Simulation summary

a-Al2O3 with an OH site density of 7.2 sites/nm², reaction O-H* + Hf(NMe2)4 → O-Hf(NMe2)3* + HNMe2 (Hf(NMe2)4 = tetrakis(dimethylamido)hafnium) at a full inhibitor layer of ethanol (bound by EtOH + OH* → C2H5O* + H2O; 5.4 per nm²), lateral cell area 1.11 nm², under 10 Pa of gas / transition-state theory on r2SCAN+rVV10 (remark: not checked against measurements; a surface atom is drawn up, over an unknown barrier; from a constrained structure, not a true saddle; one patch of a glass that a learned potential made; the slab has a lower form; the top may be a constrained point on the way into the layer; with estimated vibrations) / log10 of the site-normalized net reaction rate in s⁻¹ at 150 °C, with competing channels neglected -13.2 / log10 of the site-normalized net reaction rate in s⁻¹ at 250 °C, with competing channels neglected -11.7 / log10 of the site-normalized net reaction rate in s⁻¹ at 350 °C, with competing channels neglected -10.7
α-cristobalite SiO2(101) with 4.9 F per nm², etch step (*O)2SiF2 + COF2(g) → (*O)SiF3 + *OCOF (COF2 breaking the Si-O back bond; once the site has reacted with 1 HF), 1.63 nm² cell / transition-state theory on HSE06-D3(BJ)//r2SCAN+rVV10 with a ωB97M-V cluster correction (remark: r2SCAN+rVV10 missed its lab check on barriers) / common logarithm of the rate in s⁻¹ per empty site for crossing the barrier from the gas at 1 Torr and 25 °C -31.3 / common logarithm of the rate in s⁻¹ per empty site for crossing the barrier from the gas at 1 Torr and 250 °C -17.8 / common logarithm of the rate in s⁻¹ per empty site for crossing the barrier from the gas at 1 Torr and 600 °C -10.4 / log10 of the rate constant in s⁻¹ for reaction from the adsorbed state at 25 °C -23.8 / log10 of the rate constant in s⁻¹ for reaction from the adsorbed state at 250 °C -9.2
low-density amorphous InGaZnO4 (5.24 g/cm³), O atom (bonded to 2 Ga and 1 Zn; to 1 In, 2 Ga and 1 Zn without the defect; 3.40 Å from the defect) at an O vacancy (charge +2; the missing O was bonded to 1 In and 2 Ga; nearest metals Ga at 1.9 Å, Ga at 2.0 Å, In at 2.6 Å, In at 3.0 Å and Zn at 3.5 Å) / LAK on r2SCAN geometries (remark: such values missed their lab check; a learned potential made the glass) / nuclear quadrupole coupling constant C_Q of ¹⁷O 4.34 MHz
CH3C(C)CHC(C)CH3* dissociation into CH3C(C)CH* and CH3CC* on O-precovered Ru(0001) (9.8 O/nm²), lateral cell area: 1.02 nm² / harmonic transition-state theory on RPBE//rev-vdW-DF2 (remark: the barrier may be too high, as the path starts above the reactants' lowest state) / log10 of the rate constant of the forward reaction in s⁻¹ at 200 °C -18.8 / log10 of the rate constant of the forward reaction in s⁻¹ at 300 °C -13.3 / log10 of the rate constant of the forward reaction in s⁻¹ at 400 °C -9.5 / 300 °C reverse rate constant per site at unit coverages, log10(k/s⁻¹) -0.7
wurtzite Al0.67Sc0.33N with La on 12.5% of the cation sites, stress-free, one quasi-random Al26Sc16La6N48 cell / HSE06 (remark: not checked against measurements) / unit-cell parameter a 3.375 Å / lattice parameter c 5.137 Å
diamond cubic Si, N_i, M_tot = 0 μ_B at q = +1, M_tot = 1 μ_B at q = 0 / HSE06 / (+/0) level relative to the valence band maximum 0.50 eV / (+/0) level's depth below the conduction band minimum 0.64 eV [measured: Si (Fd-3m): defect level below the conduction band = 0.142 eV (for N, donor, implanted at 625 C, possibly interstitial N), defect level below the conduction band = 0.142 eV (for N, donor, ion implanted at 625 C, possibly interstitial N)]
the reaction CH2C* → CHC* + H* on Rh(211) / rev-vdW-DF2 / d_TS(C-H), breaking bond 1.56 Å / TS imaginary mode frequency with a frozen slab (absolute value) 828 cm^-1 / Q_ads^TS (Bader, net) -0.44 e / E_ZPE(TS) − E_ZPE(IS) -0.11 eV
ferroelectric orthorhombic HfO2, V_O, at the O site with 4 Hf neighbors (average distance 2.18 Å), spin moment 1 μB in the -1 charge state and 0 μB in the -2 charge state / r2SCAN (remark: such values missed their lab check) / energy released on relaxing charge state -1 from the equilibrium geometry of charge state -2 to its own 0.73 eV / S (q = -1, from the q = -2 geometry) 22 / effective vibrational quantum ħΩ at charge -1 along the generalized coordinate Q between charge states -1 and -2 24 meV / energy released on relaxing charge state -2 from the equilibrium geometry of charge state -1 to its own 0.62 eV / S (q = -2, from the q = -1 geometry) 17 / effective vibrational quantum ħΩ at charge -2 along the generalized coordinate Q between charge states -1 and -2 23 meV